RbSb(SO4)F2 (space group Pna21) / r2SCAN / K0 28 GPa
ScUS3 (space group Cmcm) / r2SCAN / K0 84 GPa
Co3MnTe4 (space group P-43m) / r2SCAN / K0 27 GPa
V2Pd3Pt (space group Pmm2) / r2SCAN / K0 192 GPa
Zr6Os7Ga16 (space group Fm-3m) / r2SCAN / K0 166 GPa
Ni5Zn3 (space group Cmmm) / r2SCAN / K0 180 GPa
CaRu2B2 (space group I4/mmm) / r2SCAN / K0 106 GPa
Mn3Co20B6 (space group Fm-3m) / r2SCAN / K0 200 GPa
Ti2Al3 (space group Fdd2) / r2SCAN / K0 118 GPa
AuAlTe (space group C2/m) / r2SCAN+rVV10 / K0 32 GPa
BaRh2P4 (space group I4/mmm) / r2SCAN / K0 119 GPa
Sr2CuZn2 (space group C2/m) / r2SCAN / K0 34 GPa
C11H10Cl2CuIN2S2 (space group P-1) / r2SCAN+rVV10 / K0 12 GPa
LaRuIrP2 (space group P4/nmm) / r2SCAN / K0 172 GPa
HfRh4 (space group I4/m) / r2SCAN / K0 239 GPa
Sr2Au4ZnAl3 (space group P-4m2) / r2SCAN / K0 80 GPa
NiRh4CuGa2 (space group P4/mmm) / r2SCAN / K0 219 GPa
Sr2FeN2 (space group P-1) / r2SCAN / K0 74 GPa
ZrTiAs2Te2 (space group Imm2) / r2SCAN / K0 82 GPa
MgMo2O5 (space group Cmcm) / r2SCAN+U / K0 167 GPa
NbVCr (space group Imma) / r2SCAN / K0 200 GPa
Zr3Ni2Zn3 (space group P-62m) / r2SCAN / K0 124 GPa
Eu5Si3 (space group I4/mcm) / r2SCAN / K0 39 GPa
NdPdGa (space group Pnma) / r2SCAN / K0 93 GPa
TiNbIn2 (space group P4/mmm) / r2SCAN / K0 108 GPa
La2TiPd3Ge4 (space group P-4m2) / r2SCAN / K0 112 GPa
Sc4Zn3In (space group R-3m) / r2SCAN / K0 80 GPa
Sr2Mg(BO3)2 (space group C2/m) / r2SCAN / K0 109 GPa
La2Mg2In (space group C2/m) / r2SCAN / K0 36 GPa
Ca2Pd3CuAl4 (space group P-4m2) / r2SCAN / K0 91 GPa
Ti2NiSb (space group P21/m) / r2SCAN / K0 129 GPa
cubic CsHgCl3 / r2SCAN+rVV10 / K0 37 GPa